Computed values

Q: What does LDA give for GeP₄S₇ (No. 164)?
A: The theoretical E_g (direct) is 0.343 eV.

Task: estimate the r2SCAN+rVV10 result for Pb₂SnTiO₆ (No. 225).
Answer: theoretical E_g (direct) 3.094 eV

Task: estimate the GW (G0W0@HSE06) result for RbLiCrO4 (P63).
Answer: theoretical E_g (direct) 6.630 eV

Task: estimate the PBE0-1/3 result for In2Al5Sb6As (R3m).
Answer: theoretical E_g (direct) 1.744 eV and median photon energy of the optical transitions 5.380 eV

Q: What does r2SCAN give for Li4YSc3Te8 (C2/m)?
A: The theoretical E_g (direct) is 0.886 eV.

Task: estimate the r2SCAN result for NaSrHgBi (F-43m) (-1.5% biaxial strain in the (001) plane).
Answer: theoretical E_g (direct) 0.660 eV

Task: estimate the HSE06 result for Mg2CdAs2O8 (P-1) (on the lattice of Mg2CuAs2O8).
Answer: theoretical E_g (direct) 4.657 eV

Q: What does HSEsol give for Be₃Cd₃SeTe₅ (No. 156) (cell parameters taken from Be₃Zn₃SeTe₅)?
A: The theoretical E_g (direct) is 1.657 eV and the m_h* (harmonic average over directions) is 0.404 m0.

Task: estimate the HSE06 result for ordered W₀.₅Mo₀.₅O₂ (No. 38).
Answer: theoretical E_g (direct) 2.139 eV

Q: What does PBEsol give for Ba₂CdAs₂ (No. 72) (under +4.5% shear between [001] and [010])?
A: The theoretical E_g (direct) is 0.752 eV.

Q: What does HSE06+D3 give for CH₄N₂Se (No. 26)?
A: The theoretical E_g (direct) is 4.036 eV.

Task: estimate the HSEsol result for LiCdInSe₃ (No. 8) (+2% (010) biaxial strain).
Answer: theoretical E_g (direct) 1.791 eV and m_h* (harmonic average over directions) 0.447 m0

Q: What does CAM-B3LYP give for Sc₂S₂Te (No. 164)?
A: The theoretical E_g (direct) is 4.698 eV.

Q: What does rVV10 give for C38H22 (P21/c) (at 1 GPa)?
A: The theoretical E_g (direct) is 1.303 eV.

Q: What does evGW@r2SCAN give for LaY₂O₄I (No. 123) (cell parameters taken from LaBi₂O₄I)?
A: The theoretical E_g (direct) is 3.751 eV.

Task: estimate the HSE06 result for SrHfP₂O₈ (No. 164).
Answer: theoretical E_g (direct) 6.201 eV and m_h* (harmonic average over directions) 2.039 m0